amorphous InGaZnO4 with a low mass density of 4.75 g cm⁻³, O atom (bonded to 1 In and 2 Ga; 3.17 Å from the defect) at interstitial H (charge +1; as a hydroxyl; nearest metals Ga at 2.5 Å, Ga at 2.7 Å, In at 2.8 Å, Ga at 3.3 Å and Ga at 3.9 Å); r2SCAN meta-GGA (remark: not checked against measurements; a learned potential made the glass; includes a lasting rearrangement of the glass; without the cell's charged background, about 0.2 eV higher per unit of positive charge; with the core hole its sign may differ); O 1s binding energy shift in the initial-state approximation, relative to the O mean in the pristine film 1.02 eV; change in the atom's initial-state O 1s binding energy on introducing the defect 0.53 eV
O at the Σ3 (111)[1-10] symmetric tilt grain boundary (coherent twin) in fcc Cu, 1.51 solute atoms per nm²; r2SCAN meta-GGA (remark: this method missed its lab check); segregation energy at the most stable site, relative to the most stable site in bulk Cu (negative = bound) -0.09 eV
amorphous In-Ga-Zn-O (In:Ga:Zn = 1:1:2), O atom (neighbours Zn at 1.84 Å (which has 3 O), Zn at 1.97 Å (4 O), Zn at 1.98 Å (5 O); 3.31 Å from the defect) at an O vacancy (charge +1; the missing O was bonded to 2 In and 2 Zn; nearest metals Zn at 2.0 Å, In at 2.1 Å, In at 2.3 Å, Zn at 2.4 Å and In at 3.2 Å); LAK on r2SCAN geometries (remark: a learned potential made the glass; this form is never the stable one in HSE06); s-like net spin within the atom's PAW radius 0.003 electrons; atomic p spin population (PAW sphere) 0.056 electrons
zero-bias junction of w-Al0.67Sc0.33N(0001) with Ti-terminated TiN(111) on both sides, 8 cation planes thick, ordered alloy with zigzag chains of the rarer cation, at +1% biaxial strain, rock-salt TiN strained to fit the film, abrupt single-domain model; r2SCAN+rVV10 (remark: not checked against measurements); min. principal electrode strain for lattice matching to the film (tensile > 0) -4.7 %; higher principal epitaxial strain of the electrode on the film (tensile positive) -4.2 %
ordered In0.75Al0.25As (space group P-43m, cubic), Cu_In, an ordered alloy; DD-RSH-CAM (remark: a charge may not be stable; a further charge may be stable; this method missed its lab check); lowest stable charge state q -2 e
dissociation of adsorbed CH3C(CH)CH3 into adsorbed CH3C(C)CH3 and an adsorbed H atom on Al-terminated γ-TiAl(110); optB88-vdW//rev-vdW-DF2 (remark: the same calculation in rev-vdW-DF2 missed its lab check); transition-state energy relative to the adsorbed reactant 0.39 eV
elementary step CH3C(O)2CHC(CH2)O* + O* → CH3C(O)2CHC(CH)O* + OH* on Ru(10-15); rev-vdW-DF2 (remark: not checked against measurements); reaction energy E_rxn, non-interacting separate adsorbates 0.81 eV
layer of H atoms adsorbed on Sc/Si-terminated ScSi(010) (lattice constants c < a < b), 1.16 nm² cell; RPBE//rev-vdW-DF2 (remark: not checked against measurements; the surface itself rearranges; the program warned about an electronic state); mean energy of formation per adsorbate from H2(g) at 23.2 per nm² 0.24 eV
amorphous In-Ga oxide (In:Ga = 3:1), Ga atom (neighbours O at 1.80, 1.84 and 1.85 Å; H at 1.62 Å; nearest metal Ga at 3.15 Å; 1.62 Å from the defect) at an O vacancy holding two H (charge 0; as two H on metals; the missing O was bonded to 2 In and 2 Ga; nearest metals Ga at 2.1 Å, In at 2.1 Å, Ga at 2.2 Å, In at 2.5 Å and Ga at 3.3 Å); LAK ΔSCF on r2SCAN geometries (remark: not checked against measurements; a learned potential made the glass); Ga 2p binding energy relative to the average for gallium in the defect-free film -0.30 eV
wurtzite gallium mononitride, Na_Ga, charge +1, spin 3/2, about C3v symmetry, nucleus: Ga with 4 N at 1.93 to 1.94 Å, 1.94 Å from the atom with the most spin, mean of 6 alike; r2SCAN on HSE06 geometries (remark: the isotropic part lacks core polarization; in a test radical the isotropic part was over 25% off the all-electron value); gallium-69 contact hyperfine constant -33.3 MHz; axial hyperfine coupling constant b of ⁶⁹Ga (with A∥ = a + 2b) 0.60 MHz
corundum (aluminium oxide), Cu_Al, charge +1, spin 1/2, about C1 symmetry, nucleus: O with 3 Al at 1.87 to 1.99 Å and 1 Cu at 1.92 Å, 1.92 Å from the atom with the most spin; PBEsol on HSE06 geometries; ¹⁷O isotropic hyperfine coupling constant -28.2 MHz; uniaxial hyperfine constant b of the oxygen-17 nucleus (A∥ = a + 2b) -18.4 MHz; ¹⁷O quadrupolar coupling constant CQ -5.85 MHz; integrated spin magnetization in the atom's Voronoi volume 0.108 electrons
β′-TaRu, r2SCAN structure; HSE06 hybrid DFT (remark: the lattice has imaginary phonons at 295 K in one or more functionals); average Fermi velocity 6.87 ×10⁵ m/s
Rh(111)/Pca2_1-HfO2(111)/Rh(111) junction in short circuit, 6 cation planes thick, fcc Rh strained to fit the film, abrupt single-domain model, polarization counted from cubic fluorite; RPBE on r2SCAN+rVV10 geometries (remark: the same calculation in HSE06 missed its lab check); n-type SBH (polarization away from the interface) 2.18 eV; electron Schottky barrier height with polarization pointing toward the interface 2.27 eV; EF − EV at the interface that the polarisation points away from 2.36 eV; p-type Schottky barrier with polarisation pointing towards the interface 2.27 eV
EtI adsorbed on amorphous Si2N2O with 1.7 NH2, 3.4 OH and 3.4 NH per nm², coverage 0.85 per nm², intact; HSE06-D3//r2SCAN+rVV10 (remark: not checked against measurements; one small patch, and a learned potential made the glass; the surface is metastable, as it has a lower form); adsorption energy E_ads (negative = exothermic) -0.65 eV
single Ar atom on free-standing nanoporous graphene (one hexagon of six C atoms removed, 6 pore-edge atoms substituted by N); r2SCAN+rVV10; vibrational zero-point correction to the saddle-point energy for permeation, measured from the free gas 0.024 eV
gas-phase dissociative electron attachment e⁻ + PdCpF → PdCp + F⁻; B2GP-PLYP-D3(BJ)//ωB97X-D3(BJ) (remark: not checked against measurements; a ground state's spin is unsure; a structure keeps a stray imaginary mode); thermochemical onset at 0 K 0.35 eV
Al1 Mo3 (space group Pm-3n, cubic), unsupported 0.46-nm-thick nanosheet with (111) faces, made, 7 atomic layers, both faces Al-terminated; PBEsol on rescaled r2SCAN geometries (remark: not checked against measurements); per-atom excess energy E_exc vs. bulk (0 K, extra atoms vs. Al metal) 1.197 eV per atom; surface energy per nominal area at 0 K (excess atoms referenced to Al metal) 2.97 J/m2
bare Co(0001) substrate, ordered monolayer of the thiol C8H18S (R-SH → RS* + ½ H2, R = octyl), 4.76 molecules per nm², 1 per cell; rev-vdW-DF2 (remark: not checked against measurements; uncertain by about 0.2 μB); change in the ferromagnetic slab's spin magnetic moment on monolayer formation -0.6 μB per molecule
the aqueous reaction H2O2 + SiCl(SiH3)3 → HCl + Si(OOH)(SiH3)3, undissociated molecules at 1 mol/L in pure water, no explicit solvent; DLPNO-CCSD(T)/CBS//B3LYP-D4 plus ωB97M-V/SMD solvation (remark: checked against only a few measurements); change in Gibbs energy on reaction at 25 °C 35.4 kJ/mol
amorphous In-Ga-Zn-O (In:Ga:Zn = 2:3:1), Ga atom (bonded to 4 O at 1.83 to 1.87 Å), defect-free, quenched sample 2; LAK on r2SCAN geometries (remark: such values missed their lab check; a learned potential made the glass); ⁷¹Ga quadrupole coupling constant (C_Q) 8.1 MHz
amorphous HfO2 with 6.7×10¹⁴ OH/cm², reaction O-H* + HfI4 → O-HfI3* + HI at a full inhibitor layer of acetylacetone (enol) (bound by Hacac + OH* → C5H7O2* + H2O; 3.3 per nm²), 1.19 nm² cell, gas at 10 Pa; transition-state theory on ωB97M-V//r2SCAN+rVV10 (remark: not checked against measurements; a surface atom is drawn up, over an unknown barrier; an unconfirmed saddle; one patch of a glass that a learned potential made; with estimated vibrations); Arrhenius activation energy Ea with the adsorbed state as initial state, T = 250 °C 1.13 eV; log10 of the rate constant from the adsorbed state in s⁻¹ at 250 °C 1.5; log10 of the rate constant of the reverse reaction in s⁻¹ at 250 °C 6.9; log10 of the reaction probability per impingement at T = 250 °C -10.9
Si substituting for Hf at the 180° domain wall on (010) in ferroelectric orthorhombic (Pca2_1) Hf0.5Zr0.5O2, with the tetragonal pattern reversed and the polar layers in register, which is locally Pbca, cations ordered in planes that alternate along c, charge 0, defect at (0, 0, 0) of the non-polar parent's cell, one defect per 53 Å² of wall; r2SCAN on r2SCAN+rVV10 geometries (remark: not checked against measurements); defect–domain-wall binding energy (positive = attractive) 0.013 eV; magnitude of ΔE between the domains on either side of the wall 0.000 eV
the reaction CH3C* → CH3* + C* on Al-terminated θ-CuAl2(001); optB88-vdW//rev-vdW-DF2 (remark: the same calculation in rev-vdW-DF2 missed its lab check); transition-state energy relative to the adsorbed reactant 1.96 eV
clean molybdenum (110) surface, inhibitor layer of C6H6 (bound by C6H6 → C6H5* + ½ H2), 1.54 nm² cell; RPBE//r2SCAN+rVV10 (remark: r2SCAN+rVV10 missed its lab check on layers' densities and losses); maximum coverage before sites run out or added molecules gain over 2.0 eV less than the first 2.6 molecules per nm²